Simulation summary

With PET-OMat-S (machine-learned potential), we obtain for ZrTiNb2Si4 (space group Pmm2) a lowest q = 0 optical phonon frequency ν_opt (minus sign if imaginary) of -54.10 cm-1.
Calculations on SrAl2HfO6 (strontium aluminum hafnium oxide) (space group R32) with LDA (remark: doubtful) yield an orientationally averaged effective hole mass (harmonic average) of 1.957 m_0.
With HSEsol, we obtain for HgZnS2 (space group R3m) (-2.4% biaxial strain in the (11-20) plane) a calculated smallest direct gap of 1.389 eV.
With MACE-MPA-0 (machine-learned potential), we obtain for MnFePt2 (space group Pmmm) a Hill-averaged shear modulus G_H of 71.03 GPa and an isotropic Young's modulus in the Voigt–Reuss–Hill (VRH) scheme of 189.8 GPa.